DFT results

* Sc<sub>3</sub>AlO (Pmmm): HSE03 mean density of states in a window of roughly ±0.4 eV centred on E<sub>F</sub> 0.447 states/eV per atom